Calculated properties

Gd2O3, (11-20) film, about 7 Å thick by HSE06 → CBM depth below vacuum 1.34 eV